When CaZnPCl (space group P6<sub>3</sub>mc, no. 186) is calculated with HSE06, the energy of formation is -1.37 eV per atom.
We ran r2SCAN on radium palladium zirconium oxide (Ra<sub>2</sub>PdZrO<sub>6</sub>) (space group Fm-3m, no. 225) and found that its energy of formation is -2.52 eV per atom.
We ran r2SCAN on NiCuBe<sub>2</sub> intermetallic (space group Fm-3m, no. 225) and found that its energy of formation is -0.26 eV per atom.
When MgPtIn intermetallic (space group F-43m, no. 216) is calculated with PBEsol, the energy of formation is -0.56 eV per atom.
We ran r2SCAN+rVV10 on copper sulfide (CuS) (space group P-3m1, no. 164) and found that its energy of formation is -0.25 eV per atom. In experiments on CuS (P63/mmc), the formation enthalpy is -50.63 kJ/mol (298 K).
We ran r2SCAN on KLi5Sb2 (space group R-3m) and found that its energy of formation is -0.69 eV per atom.
We ran PBEsol on Ra<sub>3</sub>Mg<sub>2</sub>Hg intermetallic (space group P4/mmm, no. 123) and found that its energy of formation is -0.15 eV per atom.
We ran r2SCAN+rVV10 on NiAs-type NiBi and found that its energy of formation is 0.00 eV per atom. Measurements on NiBi (P63/mmc) find a formation enthalpy of -7.8 kJ/mol.
When technetium iridium boride (TcIrB<sub>4</sub>) (space group Pmma, no. 51) is calculated with r2SCAN+rVV10, the energy of formation is -0.30 eV per atom.
When MgAs<sub>2</sub>O<sub>4</sub> (space group P4<sub>2</sub>/mbc, no. 135) is calculated with HSE06, the energy of formation is -1.72 eV per atom.
We ran r2SCAN+rVV10 on BaPt (space group Cmcm) and found that its energy of formation is -0.81 eV per atom.
When CaLaO(BO3) (space group Pnma) is calculated with r2SCAN, the energy of formation is -3.30 eV per atom.
When LiMgSn<sub>4</sub> intermetallic (space group P4/mmm, no. 123) is calculated with PBE, the energy of formation is -0.12 eV per atom.
We ran r2SCAN on Rb₂BaSnF₆ (space group #146) and found that its energy of formation is -3.08 eV per atom.
We ran vdW-DF3-opt2 on thorium aluminum carbide (ThAl<sub>2</sub>C<sub>2</sub>) (space group P-3m1, no. 164) and found that its energy of formation is -0.35 eV per atom.
When palladium arsenide (Pd<sub>2</sub>As) (space group C2/c, no. 15) is calculated with PBEsol, the energy of formation is -0.37 eV per atom.
We ran PBEsol on scandium zirconium germanide (ScZr<sub>2</sub>Ge) (space group Cmcm, no. 63) and found that its energy of formation is -0.52 eV per atom.
When barium silver telluride (BaAg<sub>4</sub>Te<sub>3</sub>) (space group R-3m, no. 166) is calculated with r2SCAN+rVV10, the energy of formation is -0.56 eV per atom.
When HfZr<sub>2</sub>Co intermetallic (space group Cmcm, no. 63) is calculated with r2SCAN, the energy of formation is -0.14 eV per atom.
We ran r2SCAN on CrB-type SrGe (space group Cmcm) and found that its energy of formation is -0.72 eV per atom.
When rubidium potassium oxide (RbKO) (space group P4/nmm, no. 129) is calculated with r2SCAN, the energy of formation is -1.09 eV per atom.
When RbBiMo2O8 (space group C2/c) is calculated with r2SCAN+rVV10, the energy of formation is -2.07 eV per atom.
We ran r2SCAN+rVV10 on Ir<sub>3</sub>Te<sub>5</sub>Se (space group P31m, no. 157) and found that its energy of formation is -0.30 eV per atom.
When La<sub>2</sub>LuTl intermetallic (space group P4/mmm, no. 123) is calculated with r2SCAN, the energy of formation is -0.25 eV per atom.